Simulation summary

r2SCAN+rVV10 gives ZnIn<sub>2</sub>Te<sub>3</sub>S [P1] a root mean square displacement (RMSD) of Te along the crystallographic a axis at 298 K of 0.118 Å, an rms displacement u<sub>rms</sub> of Te along [010] at T = 298 K of 0.117 Å, a √⟨u_c²⟩ of Te at 298 K of 0.116 Å, a root mean square displacement (RMSD) of S along the crystallographic a axis at 298 K of 0.121 Å, an rms displacement u<sub>rms</sub> of S along [010] at T = 298 K of 0.123 Å and a √⟨u_c²⟩ of S at 298 K of 0.118 Å.

r2SCAN meta-GGA gives Mg<sub>2</sub>MoO<sub>4</sub>(SeO<sub>3</sub>) [P2<sub>1</sub>] a root mean square displacement (RMSD) of Se along the crystallographic a axis at 298 K of 0.089 Å, an rms displacement u<sub>rms</sub> of Se along [010] at T = 298 K of 0.091 Å, a √⟨u_c²⟩ of Se at 298 K of 0.083 Å, a root mean square displacement (RMSD) of O along the crystallographic a axis at 298 K of 0.112 Å, an rms displacement u<sub>rms</sub> of O along [010] at T = 298 K of 0.125 Å and a √⟨u_c²⟩ of O at 298 K of 0.107 Å.

r2SCAN+rVV10 predicts that CuGaI3Br [P1] has a root mean square displacement (RMSD) of I along the crystallographic a axis at 298 K of 0.145 Å, an rms displacement u<sub>rms</sub> of I along [010] at T = 298 K of 0.157 Å, a √⟨u_c²⟩ of I at 298 K of 0.157 Å, a root mean square displacement (RMSD) of Br along the crystallographic a axis at 298 K of 0.167 Å, an rms displacement u<sub>rms</sub> of Br along [010] at T = 298 K of 0.148 Å and a √⟨u_c²⟩ of Br at 298 K of 0.134 Å.

r2SCAN meta-GGA predicts that HgCd<sub>5</sub>O<sub>6</sub> [C2/m] has a root mean square displacement (RMSD) of O along the crystallographic a axis at 298 K of 0.096 Å, an rms displacement u<sub>rms</sub> of O along [010] at T = 298 K of 0.096 Å and a √⟨u_c²⟩ of O at 298 K of 0.097 Å.

r2SCAN+rVV10 predicts that IO2F [P212121] has a root mean square displacement (RMSD) of F along the crystallographic a axis at 298 K of 0.154 Å, an rms displacement u<sub>rms</sub> of F along [010] at T = 298 K of 0.120 Å and a √⟨u_c²⟩ of F at 298 K of 0.130 Å.

r2SCAN+rVV10 gives ZnGaAlTeSe3 [P1] a root mean square displacement (RMSD) of Al along the crystallographic a axis at 298 K of 0.099 Å, an rms displacement u<sub>rms</sub> of Al along [010] at T = 298 K of 0.101 Å, a √⟨u_c²⟩ of Al at 298 K of 0.099 Å, a root mean square displacement (RMSD) of Te along the crystallographic a axis at 298 K of 0.099 Å, an rms displacement u<sub>rms</sub> of Te along [010] at T = 298 K of 0.100 Å and a √⟨u_c²⟩ of Te at 298 K of 0.105 Å.

r2SCAN+rVV10 predicts that TlSbO<sub>2</sub> [C2/c] has a root mean square displacement (RMSD) of O along the crystallographic a axis at 298 K of 0.114 Å, an rms displacement u<sub>rms</sub> of O along [010] at T = 298 K of 0.168 Å and a √⟨u_c²⟩ of O at 298 K of 0.098 Å.

r2SCAN+rVV10 gives BiMnIn<sub>2</sub>S<sub>6</sub> [P2<sub>1</sub>/m] a root mean square displacement (RMSD) of Bi along the crystallographic a axis at 298 K of 0.111 Å, an rms displacement u<sub>rms</sub> of Bi along [010] at T = 298 K of 0.107 Å, a √⟨u_c²⟩ of Bi at 298 K of 0.135 Å, a root mean square displacement (RMSD) of Mn along the crystallographic a axis at 298 K of 0.189 Å, an rms displacement u<sub>rms</sub> of Mn along [010] at T = 298 K of 0.105 Å and a √⟨u_c²⟩ of Mn at 298 K of 0.113 Å.